Calculated properties

Task: estimate the DFT (r2SCAN) result for the (100) surface of ScRh16Pt7 (Cm).
Answer: surface energy 2.49 J/m²

Task: estimate the RPBE result for the (0001) surface of PrNi4B (P6/mmm) (no spin).
Answer: surface energy 1.42 J/m²